Computed values

Task: estimate the SOGGA result for ordered CdS0.2Se0.8 (I-4m2).
Answer: directional harmonic mean hole mass ⟨1/mh*⟩⁻¹ 0.163 m_e

Q: What does r²SCAN give for Pb4SSeTe2 (R-3m) (remark: doubtful)?
A: The directional harmonic mean hole mass ⟨1/mh*⟩⁻¹ is 0.135 m_e.

Q: What does optPBE-vdW give for MgSe3Zn2 (I-4m2)?
A: The directional harmonic mean hole mass ⟨1/mh*⟩⁻¹ is 0.310 m_e, the G_VRH is 21.82 GPa, the Young's modulus (Voigt–Reuss–Hill average) is 57.36 GPa, the C11 is 87.79 GPa and the C12 is 24.36 GPa.

Task: estimate the PBEsol+U result for AgO3SVZn (P1) (remark: doubtful).
Answer: directional harmonic mean hole mass ⟨1/mh*⟩⁻¹ 1.639 m_e

Task: estimate the GGA-PBEsol result for K2S2Te (Cmc2_1).
Answer: directional harmonic mean hole mass ⟨1/mh*⟩⁻¹ 0.488 m_e, G_VRH 12.50 GPa, Young's modulus (Voigt–Reuss–Hill average) 31.46 GPa, Poisson's ratio (Voigt–Reuss–Hill average) 0.259 and polycrystalline longitudinal elastic wave velocity vl 3.457 km/s

Q: What does r²SCAN give for LiCuGa2Se3S (Cm) (remark: doubtful)?
A: The directional harmonic mean hole mass ⟨1/mh*⟩⁻¹ is 0.516 m_e.

Q: What does r2SCAN+D3(BJ) give for HfS6TiZr (Cm)?
A: The directional harmonic mean hole mass ⟨1/mh*⟩⁻¹ is 0.713 m_e and the ω_max(Γ) of the simulation cell is 354.6 cm-1.

Q: What does DFT-LDA give for AlGaPSb (P222_1)?
A: The directional harmonic mean hole mass ⟨1/mh*⟩⁻¹ is 0.157 m_e and the ω_max(Γ) of the simulation cell is 390.9 cm-1.

Q: What does rVV10 give for Ca4O4Br3Cl (Cm) (remark: doubtful)?
A: The directional harmonic mean hole mass ⟨1/mh*⟩⁻¹ is 1.187 m_e.

Q: What does DFT-LDA give for Ba2MgSeO6 (Fm-3m)?
A: The directional harmonic mean hole mass ⟨1/mh*⟩⁻¹ is 1.246 m_e, the G_VRH is 87.45 GPa, the Young's modulus (Voigt–Reuss–Hill average) is 217.3 GPa, the C11 is 219.9 GPa and the C12 is 101.2 GPa.

Q: What does TASK give for I4K2NaTl (P2/m)?
A: The directional harmonic mean hole mass ⟨1/mh*⟩⁻¹ is 1.528 m_e.

Q: What does SCAN+rVV10 give for BO3Sr (P1) (remark: doubtful)?
A: The directional harmonic mean hole mass ⟨1/mh*⟩⁻¹ is 3.119 m_e.